Simulation summary

| formula | space group | system | theory | result | measured |
|---|---|---|---|---|---|
| Pd1 Si1 Zr1 | Pnma | vanadium incorporated on the Zr sublattice, 1 in 8 | r2SCAN meta-GGA | lattice constant a 6.585 Å; lattice constant b 3.888 Å; lattice constant c 7.570 Å; mean distance from the doped site to its 15 nearest neighbours 3.016 Å; change in volume per atom -1.601 % | - |
| Cu3 In1 O2 | Ibam | Cd incorporated on the In sublattice, 16.7% Cd | r2SCAN meta-GGA | lattice constant a 7.074 Å; lattice constant b 8.651 Å; lattice constant c 5.894 Å; mean distance from the doped site to its 2 nearest neighbours 2.400 Å; change in volume per atom -0.273 % | - |
| Ag15 Au1 In4 | P4/mmm | - | r2SCAN meta-GGA | lattice constant a 4.172 Å; lattice constant c 20.84 Å | - |
| tetragonal PdS | - | Sb incorporated on the Pd sublattice (site 2 of 3), 1 in 16 | r2SCAN meta-GGA | lattice constant a 6.554 Å; lattice constant c 6.653 Å; mean distance from the doped site to its 4 nearest neighbours 2.622 Å; change in volume per atom 2.769 % | - |
| antifluorite Mg2Ge | - | Ir incorporated on the Mg sublattice, 1 in 32 | r2SCAN meta-GGA | lattice constant a 6.342 Å; mean distance from the doped site to its 4 nearest neighbours 2.663 Å; change in volume per atom -1.186 % | - |
| Cd1 Sb2 Si1 | - | film, in (110) orientation,, about 9 Å thick (on the ordered crystal's own axes) | DFT (PBEsol) | lattice constant a 7.478 Å; lattice constant b 7.478 Å; mean distance to the nearest neighbour 2.612 Å; height between the outermost atoms 7.804 Å | - |
| Al2 O7 Si2 | P21/c | - | r2SCAN meta-GGA | lattice constant a 4.737 Å; lattice constant b 9.293 Å; lattice constant c 5.349 Å | - |
| N5 Ta1 W4 | Cm | - | r2SCAN meta-GGA | lattice constant a 4.971 Å; lattice constant b 14.36 Å; lattice constant c 2.885 Å | - |
| 4H-SiC | - | - | r2SCAN meta-GGA | lattice constant a 3.078 Å; lattice constant c 10.08 Å | a = 3.073, c = 10.05 Å (4H) |
| Cu6 Ga6 Y1 | C2/m | Zn incorporated on the Ga sublattice (site 3 of 3), 1 in 12 | r2SCAN meta-GGA | lattice constant a 9.861 Å; lattice constant b 8.645 Å; lattice constant c 5.055 Å; mean distance from the doped site to its 6 nearest neighbours 2.549 Å; change in volume per atom -0.336 % | - |
| Ac1 Bi2 Li2 Rb1 | P-3m1 | - | HSE06 hybrid DFT | lattice constant a 4.914 Å; lattice constant c 9.624 Å; density 6.143 g/cm³; mean distance to the nearest neighbour 3.114 Å; shortest distance between two atoms 2.847 Å | - |
| Si1 Ta2 | Pnma | - | r2SCAN meta-GGA | lattice constant a 6.721 Å; lattice constant b 3.493 Å; lattice constant c 8.298 Å | - |
| Hf3Ni4As4 | Fmm2 | - | r2SCAN meta-GGA | lattice constant a 8.139 Å; lattice constant b 8.139 Å; lattice constant c 11.38 Å | - |
| O2 Sn1 | - | Sb incorporated on the Sn sublattice in a sheet, 1 in 12 | r2SCAN meta-GGA | lattice constant a 3.210 Å; height between the outermost atoms 1.988 Å; mean distance from the doped site to its 6 nearest neighbours 2.074 Å; change in area per atom 0.871 % | - |
| α-SnS | Pnma | Ge substituting for S, 1 in 16 | r2SCAN meta-GGA | lattice constant a 11.20 Å; lattice constant b 3.950 Å; lattice constant c 4.594 Å; mean distance from the doped site to its 3 nearest neighbours 2.764 Å; change in volume per atom -1.055 % | - |
| Ca1 Mg8 Rh4 | I4/mmm | Pd incorporated on the Rh sublattice, 6.25% Pd | r2SCAN meta-GGA | lattice constant a 9.131 Å; lattice constant c 5.766 Å; mean distance from the doped site to its 10 nearest neighbours 2.798 Å; change in volume per atom 0.240 % | - |